Calculated properties

Crystal; Symmetry; Theory; Square root of the c-axis mean-square displacement (MSD) of Rb at 298 K [Å]; rms displacement of Rb perpendicular to c at 298 K [Å]; Square root of the c-axis mean-square displacement (MSD) of Lu at 298 K [Å]; rms displacement of Lu perpendicular to c at 298 K [Å]; Square root of the c-axis mean-square displacement (MSD) of Sc at 298 K [Å]; rms displacement of Sc perpendicular to c at 298 K [Å]
Rb2LuScS4; P-3m1, No. 164; r2SCAN+rVV10; 0.105; 0.120; 0.089; 0.076; 0.091; 0.086